DFT results

Q: What does ωB97M-V//ωB97X-D3(BJ) give for the dissociative attachment process e + AsCl2Br → Br + AsCl2⁻ in the gas phase (remark: not checked against measurements; a ground state's spin is unsure)?
A: The thermochemical threshold energy at 0 K is 0.72 eV.

Q: What does r²SCAN on r²SCAN+rVV10 geometries give for a B atom (bonded to 4 H and B, and to Ru of the surface) of intact adsorbed B2H6 on bare RuAl(110) (coverage 1.00 per nm²) (remark: at best metastable, as a reacted form is lower)?
A: The Bader charge of B (ground state) is 1.62 e, the Bader charge of B (with the core hole, counting its charge) is -0.35 e and the adsorbate's gain of Bader electrons with the core hole (which overstates the charge transfer) is 0.82.

Q: What does r2SCAN give for a substrate-free layer, 3.08 nm thick, parallel to the (100) plane of cubic Ir (Fm-3m) (thickness of 16 atomic planes) (remark: not checked against measurements)?
A: The excess energy over the bulk crystal (0 K) is 0.181 eV/atom and the excess energy per nominal surface area (0 K) is 3.12 J/m².

Q: What does harmonic transition-state theory on r²SCAN+rVV10//rev-vdW-DF2 give for the reaction CH4* → CH3* + H* on Al-terminated θ-CuAl2(001) (remark: the same calculation in rev-vdW-DF2 missed its lab check on barriers)?
A: The log10 of the forward rate constant in s⁻¹ (200 °C) is -2.8, the log10 of the forward rate constant in s⁻¹ (300 °C) is -0.5, the log10 of the forward rate constant in s⁻¹ (400 °C) is 1.1, the log10 of the backward rate constant in s⁻¹ (300 °C, per site at unit coverages) is 3.1 and the log10 of the reaction probability per collision from the gas (300 °C) is -11.9.

Task: estimate the r2SCAN result for the nearest metal to an H on metal at an O vacancy holding one H (charge -1; with two electrons trapped on metals) in non-crystalline In–Ga–Zn oxide with [In]:[Ga]:[Zn] = 3:2:1 (remark: such values missed their lab check, which had only other elements; a learned potential made the glass; most sites may ionize in a larger cell; some sites include a lasting rearrangement of the glass; most sites are probably less stable than at charge +1).
Answer: size of the quadrupole coupling C_Q of ¹¹⁵In (mean over 4 sites where that is In) 242 MHz, size of the quadrupole coupling C_Q of ¹¹⁵In (lowest of 4 sites where that is In) 113 MHz, size of the quadrupole coupling C_Q of ¹¹⁵In (highest of 4 sites where that is In) 375 MHz and scatter (1σ) of the size of the quadrupole coupling C_Q of ¹¹⁵In (over 4 sites where that is In) 125 MHz

Q: What does r2SCAN give for layered hexagonal (held flat) Al0.67Sc0.33N with compensating vacancies on 4.17% of the cation sites and compensating vacancies on 4.17% of the N sites (zero pressure, one Al30Sc16N46 SQS)?
A: The lattice constant a is 3.445 Å and the lattice constant c is 4.282 Å.

Task: estimate the r²SCAN ΔSCF on r²SCAN+rVV10 geometries result for a C atom (in C6H16MoN3; bonded to 3 H and C; one of 3 alike) of the adsorbed product of the step O-Mo(NtBu)2(NMe2)* → O-Mo(NtBu)(NMe2)(NH)* + Me2C=CH2 (earlier: Mo(NtBu)2(NMe2)2 binds at O-H and loses NMe2 as HNMe2) on (101) surface of α-cristobalite SiO2 with a single-silanol density of 4.9 nm⁻² (adsorbed at an areal density of 0.61/nm²) (remark: not checked against measurements; the product may have lower forms).
Answer: core-level C 1s binding-energy shift (relative to C bonded to 3 H and C in gaseous Mo(NtBu)2(NMe2)2) 0.44 eV, initial-state part of the C 1s shift (relative to C bonded to 3 H and C in gaseous Mo(NtBu)2(NMe2)2) 0.81 eV and final-state (screening) part of the C 1s shift (relative to C bonded to 3 H and C in gaseous Mo(NtBu)2(NMe2)2) -0.37 eV

Q: What does harmonic transition-state theory on r²SCAN+rVV10//rev-vdW-DF2 give for the bond scission of adsorbed RuH2(PF3)2 that gives RuH(PF3)2* and H* on ruthenium (0001) (remark: the same calculation in rev-vdW-DF2 missed its lab check on barriers; a bond is so stretched that an adsorbate may be little more than its pieces; a ligand is bound by another atom than usual)?
A: The log10 of the backward rate constant in s⁻¹ (300 °C, per site at unit coverages) is 10.7.

Q: What does PBEsol ΔSCF on r²SCAN geometries give for substitutional Ge on the La site (Ge_{La}) in A-type La2O3 (charge -1, atom: O with 1 Ge at 1.91 Å and 3 La at 2.48 to 2.62 Å, 1.9 Å from the defect) (remark: such values missed their lab check)?
A: The core-level O 1s binding-energy shift (relative to the same site in the perfect crystal) is 0.29 eV and the core-level O 1s binding-energy shift (relative to the mean over O's sites in the perfect crystal) is 0.42 eV.

Q: What does r²SCAN+rVV10//rev-vdW-DF2 give for Nb(CH2)(CH3)2Cl2(a) → Nb(CH3)2Cl2(a) + CH2(a) at the Si-terminated NbSi2(10-12) surface (remark: the same calculation in rev-vdW-DF2 missed its lab check; a bond is so stretched that an adsorbate may be little more than its pieces; the barrier may be far too high, as the path may not begin at the reactant's lowest pose)?
A: The activation barrier from the adsorbed reactant is 1.36 eV.

Task: estimate the harmonic transition-state theory on optB88-vdW//rev-vdW-DF2 result for the reaction Ti(N(CH3)2)4* → Ti(N(CH3)2)3* + N(CH3)2* on Si-terminated C49-TiSi2(021) (axes a < c < b) (remark: the same calculation in rev-vdW-DF2 missed its lab check on barriers).
Answer: log10 of the forward rate constant in s⁻¹ (200 °C) 9.2, log10 of the forward rate constant in s⁻¹ (300 °C) 9.9, log10 of the forward rate constant in s⁻¹ (400 °C) 10.3, log10 of the backward rate constant in s⁻¹ (300 °C, per site at unit coverages) 0.0 and log10 of the reaction probability per collision from the gas (300 °C) 0.0

Task: estimate the r²SCAN with a full core hole result for a random O atom in low-density a-InGaZnO4 (ρ = 5.53 g/cm³) (free of defects) (remark: such values missed their lab check; a learned potential made the glass).
Answer: scatter (1σ) of the centroid of the O K-edge absorption (over 32 sites) 0.19 eV, centroid of the O K-edge absorption (over 528 to 548 eV, with 1 eV broadening, calibrated to ZnO's measured peak, mean over the 4 sites where it's bonded to 2 In and 1 Ga) 538.48 eV, centroid of the O K-edge absorption (over 528 to 548 eV, with 1 eV broadening, calibrated to ZnO's measured peak, mean over the 3 sites where it's bonded to 2 In, 1 Ga and 1 Zn) 538.41 eV, centroid of the O K-edge absorption (over 528 to 548 eV, with 1 eV broadening, calibrated to ZnO's measured peak, mean over the 3 sites where it's bonded to 2 In and 2 Zn) 538.30 eV, centroid of the O K-edge absorption (over 528 to 548 eV, with 1 eV broadening, calibrated to ZnO's measured peak, mean over the 8 sites where it's bonded to 1 In, 1 Ga and 1 Zn) 538.58 eV and centroid of the O K-edge absorption (over 528 to 548 eV, with 1 eV broadening, calibrated to ZnO's measured peak, mean over the 3 sites where it's bonded to 1 In, 1 Ga and 2 Zn) 538.67 eV

Q: What does transition-state theory on r²SCAN+rVV10 give for the reaction O-H* + Hf(NO3)4 → O-Hf(NO3)3* + HNO3 on amorphous WO3, OH coverage 4.1 nm⁻² (native WOx model) (surface cell area 1.46 nm², p = 10 Pa) (remark: this method missed its lab check on sticking probabilities; a higher saddle may lie on the way; an upper limit; no saddle was found; one patch of a glass that a learned potential made; the path is probably at a poor site)?
A: The log10 of the reaction probability per collision (250 °C) is 0.0.

Task: estimate the PBE0-D3(BJ) on r²SCAN+rVV10 geometries result for the reaction Si-C + CH3OH → Si-OCH3 + H-C of one molecule with one Si-C bond in hydrogenated amorphous silicon carbon nitride (SiCN:H) with 39 at.% H (model composition Si36N22C28H54) (one site picked for a low product, d(Si–C) = 1.89 Å, CN(attacked Si) = 1 H + 1 N + 2 C, CN(leaving C) = 1 H + 3 Si, angles at C = 90°, 110° and 146° to this bond) (remark: not checked against measurements; the glass is a bond-switching model).
Answer: energy of the molecule beside the bond before it reacts (relative to the free gas and the empty glass) -0.57 eV

Q: What does scalar-relativistic Hartree-Fock give for a single gas-phase pair of neutral Co and Pt atoms (lowest state found, E(AB) − E(A) − E(B)) (remark: not checked against measurements)?
A: The interaction energy (0.8 Å apart) is 422.5 eV and the interaction energy (0.9 Å apart) is 249.8 eV.

Task: estimate the r²SCAN+SOC result for hexagonal Ga2 Ni3 Y1 (P6/mmm) (crystal structure from r2SCAN).
Answer: product ρλ of resistivity and mean free path (constant mean free path, along a) 41.5 ×10⁻¹⁶ Ω m², product ρλ of resistivity and mean free path (constant mean free path, along c) 6.64 ×10⁻¹⁶ Ω m² and product ρλ of resistivity and mean free path (constant mean free path, from the conductivity's mean over directions) 15.1 ×10⁻¹⁶ Ω m²

Q: What does r2SCAN give for an O atom (bonded to 1 In and 2 Zn; to 1 In and 3 Zn without the defect; 3.03 Å from the defect) at an O vacancy holding one H (charge +1; as H on metal; the missing O was bonded to 1 In and 3 Zn; nearest metals Zn at 1.9 Å, Zn at 1.9 Å, Zn at 2.5 Å, In at 2.7 Å and In at 3.3 Å) in amorphous In-Zn oxide (In:Zn = 1:3) (remark: such values missed their lab check; a learned potential made the glass; the structure isn't a minimum in HSE06)?
A: The quadrupole coupling C_Q of ¹⁷O is -5.03 MHz and the field-gradient asymmetry η is 0.67.

Task: estimate the ωB97M-V//ωB97X-D3(BJ) result for the dissociative attachment process e + SiCl2BrI → I + SiCl2Br⁻ in the gas phase (remark: not checked against measurements).
Answer: thermochemical threshold energy at 0 K -0.07 eV

Task: estimate the ωB97M-V//ωB97X-D3(BJ) result for the gas-phase dissociative ionization e⁻ + B(OiPr) → B + OiPr⁺ (rearranged) + 2 e⁻ (remark: not checked against measurements).
Answer: thermochemical threshold energy at 0 K 11.97 eV

Q: What does r2SCAN give for self-trapped holes (a peroxide at charge +2) in amorphous In-Ga oxide (In:Ga = 1:1) (on atoms within a few Å of an O site at the top of the valence band, originally bonded to Ga at 1.85 Å, In at 2.06 Å, In at 2.16 Å) (remark: a learned potential made the glass; not checked against measurements, and a related check on crystals missed; one site in one model)?
A: The transition level below conduction band (+2/0) is 1.47 eV and the transition level above valence band (+2/0) is 0.27 eV.

Task: estimate the PBE0-D3(BJ)/SMD//B3LYP-D4 result for the aqueous cleavage of the Si-N bond of SiCl(OH)2-NHSiH3 (a cluster model of nitride with leftover Cl) by water (neat H₂O, associative path, 3 added explicit H₂O) (remark: this method missed its lab check; in ωB97M-V/SMD it lies below a neighboring minimum, so is no barrier from that side).
Answer: Gibbs energy of the second transition state relative to the separated reactants (H transfer, 25 °C) 45.6 kJ/mol and Gibbs energy of the third transition state relative to the separated reactants (H transfer, 25 °C) 49.2 kJ/mol

Task: estimate the PBE0-D3(BJ)//ωB97X-D3(BJ) result for the reactant complex (RC) for the abstraction MoCl4(g) + SiH3(g) → MoCl3(g) + SiH3Cl(g) (2S + 1 = 4) (remark: not checked against measurements).
Answer: enthalpy at 298 K relative to the separated reactants -60.0 kJ/mol

Task: estimate the HISS + transition-state theory with a kT/h prefactor result for O vacancy in the vicinity of the a-In3GaZn2O8/a-HfO2 interface (1.2 Å into the amorphous HfO2 from interface 2, total charge +1, reaction: H in the O vacancy → the vacancy + H on a nearby anion) (remark: one path at one site in one model; not checked against measurements).
Answer: log10 of the zero-point-corrected forward rate per second (at 125 °C) -11.1 and log10 of the zero-point-corrected forward rate per second (at 400 °C) -1.1

Q: What does HSE06 on r²SCAN geometries give for an O atom (bonded to 2 In and 2 Ga at 1.88 to 2.47 Å) in amorphous In-Ga-Zn oxide (In:Ga:Zn = 2:1:1) (defect-free, quenched sample 3) (remark: such values missed their lab check; a learned potential made the glass)?
A: The quadrupole coupling C_Q of ¹⁷O is -2.52 MHz.

Task: estimate the PBE0-D3(BJ)//ωB97X-D3(BJ) result for the dissociative attachment process e + SnF(NH2) → F + Sn(NH2)⁻ in the gas phase (remark: not checked against measurements).
Answer: thermochemical threshold energy at 0 K 4.48 eV

Task: estimate the ωB97M-V//ωB97X-D3(BJ) result for the gas-phase electron-impact dissociative ionization e + RhOF2 → RhOF⁺ + F + 2e (remark: not checked against measurements).
Answer: thermochemical threshold energy at 0 K 13.48 eV

Task: estimate the ωB97M-V/SMD//B3LYP-D4 result for the aqueous cleavage of the Si-Ge bond of SiH(OH)2-GeH3 (a cluster model of SiGe) by water (3 further explicit waters, in pure water, a second alternative to the lowest path found, associative path) (remark: this method missed its lab check; ωB97M-V's barriers for Ge and SiGe are far above those from measured etch rates).
Answer: Gibbs energy barrier at 25 °C (largest rise from the reactants or any minimum reached first) 88.3 kJ/mol

Q: What does ωB97X-D3(BJ) give for the gas-phase ligand exchange Mo(N(CH3)2)4 + BH3 → MoH(N(CH3)2)3 + BH2N(CH3)2?
A: The transition-state entropy at 298 K and 1 bar (relative to the separated reactants, triplet path, step 2 of 2) is -139.2 J/(mol K) and the zero-point contribution to the transition-state enthalpy (relative to the separated reactants, triplet path, step 2 of 2) is 16.4 kJ/mol.

Q: What does B2GP-PLYP-D3(BJ)//ωB97X-D3(BJ) give for the gas-phase dissociative ionization e⁻ + YCl2(OMe) → YCl2⁺ + OCH3 + 2 e⁻ (remark: not checked against measurements)?
A: The thermochemical threshold energy at 0 K is 11.67 eV.

Task: estimate the PBEsol result for Ag_6 cluster on the clean TaC(100) surface (minimum-energy configuration found, non-reacted with the surface) (remark: the same calculation in r2SCAN+rVV10 missed its lab check).
Answer: binding energy per atom against isolated adatoms (positive if bound) 0.68 eV, energy to detach one atom as an isolated adatom 0.94 eV, energy per atom relative to the bulk metal 0.59 eV, binding energy per atom against free atoms (positive if bound) 2.50 eV, energy to split into adsorbed clusters of 4 and 2 atoms 1.14 eV and energy to split into adsorbed clusters of 3 and 3 atoms 1.39 eV

Task: estimate the harmonic transition-state theory on RPBE//rev-vdW-DF2 result for the reaction Mo(CH2CHCH2)Cp(CO)2* → Mo(CH2CHCH2)Cp(CO)* + CO* on Mo(110) precovered with 1.7 CH2CHCH2 per nm² (1.75 nm² cell) (remark: an adsorbed state may be short-lived; may be too fast, as any rise to the separated fragments isn't counted).
Answer: log10 of the forward rate constant in s⁻¹ (200 °C) 10.8, log10 of the forward rate constant in s⁻¹ (300 °C) 11.2 and log10 of the forward rate constant in s⁻¹ (400 °C) 11.4

Task: estimate the LDA result for wurtzite GaN with Lu on 33.3% of the cation sites (stress-free, one quasi-random Ga32Lu16N48 cell) (remark: not checked against measurements).
Answer: longitudinal sound speed along c at open circuit 5.66 km/s